- [VCl₂(OH)₂(H₂O)₂]⁻ dissolved in water, geometry: octahedral, multiplicity: 3: B3LYP-D4/C-PCM with 12 explicit outer waters average vanadium–chlorine bond length 2.488 Å, average V–O distance to the hydroxo ligands 1.901 Å, mean vanadium–oxygen distance for inner-sphere water ligands 2.143 Å, number of H-bonds donated to outer-shell waters 5, number of H-bonds accepted from outer-shell waters 10